[TASK] Pd₅Rh [P4/mmm, no. 123], (110) slab, 7.7 Å thin film (remark: doubtful): density of states within about 0.2 eV of the Fermi energy = 1.879 states/eV per atom
[HSE12+SOC] CaAu2Si2 [I4/mmm], (100) surface, 8.6 Å film: density of states within about 0.2 eV of the Fermi energy = 0.250 states/eV per atom
[optB88-vdW] Nb₂Si₂Ta [P4/mbm, no. 127], (100) slab, 13.4 Å thin film: density of states within about 0.2 eV of the Fermi energy = 0.584 states/eV per atom
[HSE06] CoGeZr [Pnma, no. 62], (100) slab, 13.0 Å thin film: density of states within about 0.2 eV of the Fermi energy = 0.469 states/eV per atom
[PBEsol] AlMnPtRh [F4̄3m, no. 216]: density of states within about 0.2 eV of the Fermi energy = 0.500 states/eV per atom, Fermi velocity averaged over the Fermi surface = 4.431 10⁵ m/s, electron spin polarization in an energy window around EF = -15.33 %, maximum local spin moment = 3.643 μ_B
[BLYP] F₂NiPd [R3̄m, no. 166], (112̄0) slab, 5.7 Å thin film: density of states within about 0.2 eV of the Fermi energy = 1.006 states/eV per atom, electron spin polarization in an energy window around EF = -34.93 %, maximum local spin moment = 1.540 μ_B
[HSE06] AlPt₅Zn₂ [Pbam, no. 55], (100) slab, 10.8 Å thin film: density of states within about 0.2 eV of the Fermi energy = 0.323 states/eV per atom
[LDA (VWN)] Ir₈Ni [I4/mmm, no. 139], (100) slab, 8.1 Å thin film: density of states within about 0.2 eV of the Fermi energy = 1.305 states/eV per atom
[PBEsol] BiSc₅ [Cmmm, no. 65]: density of states within about 0.2 eV of the Fermi energy = 1.557 states/eV per atom
[r2SCAN] Ag3Al [C2/m], (100) surface, 4.0 Å film (remark: doubtful: the cells may differ in a second way, such as a distortion that only some of them made, so their differences needn't come from the stated change): density of states within about 0.2 eV of the Fermi energy = 0.261 states/eV per atom
[PBEsol] CaY2Au2CuIn3 [Amm2]: density of states within about 0.2 eV of the Fermi energy = 0.398 states/eV per atom
[MS-PBEl] AgY₅ [P4/mmm, no. 123]: density of states within about 0.2 eV of the Fermi energy = 1.544 states/eV per atom